Computed values

According to PBEsol on r2SCAN geometries, V migration by the vacancy mechanism in IrAl in Pm-3m (on Al's site, paired with a vacancy of Al) (remark: not checked against measurements; activation energies built on it missed their lab check) has a migration barrier in all three dimensions of 3.36 eV and a maximum saddle-point energy of the dopant-moving jumps, with the lowest dopant–vacancy pair as zero of 3.36 eV. At the r2SCAN meta-GGA level, Co migration by the vacancy mechanism in theta-TaN in P-6m2 (path: the lowest for long-range travel within one plane, on Ta's site, paired with a vacancy of Ta) (remark: not checked against measurements) shows a diffusion energy barrier of 2.92 eV. At the r2SCAN meta-GGA level, diffusion of the pair of substitutional Cl and a vacancy on Al sites along the coincidence interface of Al3Sc(111) with Ru(0001) (CSL-type match of 3:13 surface cells, in-plane rotation 16.1°, Ru strain 2.7% and 2.7%) (remark: this method missed its lab check; an idealized interface) shows a migration barrier Em, [10-1] direction of 2.18 eV, a migration barrier Em, [-12-1] direction of 2.18 eV, a migration barrier along the easiest direction, referenced to bulk of 0.58 eV and a migration barrier in the easiest direction minus the bulk's, plus the segregation energy of -0.68 eV. According to GGA-PBEsol, diffusion of the pair of substitutional Cl and a vacancy on Sc sites along the Σ5 (210)[001] symmetric tilt grain boundary in L12 Al3Sc (remark: not checked against measurements; a path might leave an antisite behind; may depend on the cell's width; a lower path may exist) has a migration barrier Em, [1-20] direction of 2.44 eV, a migration barrier along the easiest direction, referenced to bulk of -0.59 eV and a migration barrier in the easiest direction minus the bulk's, plus the segregation energy of -2.16 eV. At the optB86b-vdW on r2SCAN geometries level, Li migration by the interstitial mechanism in ZrC in Fm-3m (remark: not checked against measurements) shows a migration barrier in all three dimensions of 1.45 eV and a solution energy at the highest saddle point, relative to bulk Li of 4.64 eV.